DFT results

Formula & Case & Functional & Remark & Hf 4f7/2 core-electron binding energy (CEBE) from the adsorbate-free substrate's vacuum level on a scale anchored to one measured line [eV] \\
\hline
OH-terminated amorphous HfO₂ (6.7 OH nm⁻²) & surface Hf atom (bonded to 6 O, and to N of the adsorbate; 3.2 Å below the adsorbate-free surface's top heavy atom) beside intact adsorbed SiMe2(NMe2)2, surface coverage 0.84 nm⁻² & PBEsol ΔSCF on r²SCAN+rVV10 geometries & its lab check passed, but had no case like this; one small patch, and a learned potential made the glass; its calibration, in a metal, may not carry over; less sure for a transition metal in a compound & 20.42 \\